Simulation summary

Calculations on Sc2Cu2Ag [P4/mbm] with r2SCAN yield a dip position in the reflection spectrum of 550 nm and a reflectance at the dip minimum of 41 %.